1. C-substituted InN (P63mc, In-site dopant fraction 1.39%, dopant density 4.5×10²⁰ cm⁻³), periodic array of neutral dopants, at the undoped r2SCAN lattice, site symmetry m, no spin-orbit coupling: TASK on r2SCAN geometries (remark: the same calculation in HSE06 missed its lab check) absorption-edge blueshift of the pristine host in the rigid-band approximation (RBA) at equivalent electron doping 1.279 eV, rigid-band electron optical effective mass of the undoped host at equal carrier density 0.308 m_0, unscreened free-carrier plasma energy from rigid filling of the undoped host's conduction bands to the same electron concentration 1.41 eV
2. Al_Zn-doped MgZnO₂ (Pmc2_1, 3.12% of Zn sites, 6.6×10^20 cm^-3), ordered alloy, periodic array of neutral dopants, at the undoped r2SCAN lattice, no spin-orbit coupling: LAK on r2SCAN geometries (remark: the same calculation in HSE06 missed its lab check) absorption-edge blueshift of the pristine host in the rigid-band approximation (RBA) at equivalent electron doping 0.746 eV, rigid-band electron optical effective mass of the undoped host at equal carrier density 0.441 m_0, unscreened free-carrier plasma energy from rigid filling of the undoped host's conduction bands to the same electron concentration 1.44 eV
3. heavily doped GaSb (F-43m) with 3.12% substitution of Ga by Hg ([Hg] = 5.5×10²⁰ cm⁻³), periodic array of neutral dopants, at the undoped r2SCAN+rVV10 lattice, no spin-orbit coupling: r2SCAN (remark: the same calculation in HSE06 missed its lab check) ΔEBM (pristine host, rigid-band model, equal hole density) 0.487 eV, conductivity effective mass of the undoped host with the same number of holes in the rigid-band model 0.320 m_0, unscreened plasmon energy of the undoped host at matched hole density in the rigid-band approximation (RBA) 1.54 eV
4. heavily doped ZnSe (F-43m) with 3.12% substitution of Se by Br ([Br] = 6.9×10²⁰ cm⁻³), periodic array of neutral dopants, at the undoped r2SCAN lattice, no spin-orbit coupling: HSE06 on r2SCAN geometries (remark: this method missed its lab check; the sampled k-points may miss some valleys) increase in the optical gap ΔEg,opt (undoped host, equal electron density in jellium) 1.273 eV, electron optical effective mass (undoped host, same electron concentration, jellium background) 0.364 m_0, unscreened plasma frequency of the undoped host with the same number of electrons in a jellium background 1.61 eV